First-principles data

ordered Hf0.5Ti0.5O2 [Pmmm] (under uniaxial strain of +1.5% in the [010] direction) was studied in r²SCAN, where its lattice parameter along the a axis equals 3.083 Å, its cell length b equals 6.749 Å, its c equals 6.692 Å, its mass density equals 6.924 g/cm^3, its mean NN distance equals 2.008 Å and its distance from oxygen to the closest atom in its first coordination shell equals 1.991 Å. When unstrained Hf0.5Ti0.5O2 (Pbcn) is measured, the density is 7.21 g/cm³.
MgB2HfO6 [R-3] was studied in LDA, where its formation energy equals -3.16 eV/atom.
Within GGA-PBEsol, ordered Sn0.5GeSi1.5N4 [C2] is found to have an electron effective mass m* of 0.31 m0.
Within PET-OMat-S (machine-learned potential), PtPdGeSi [Pm] is found to have an atomic volume of 16.0 Å^3/atom.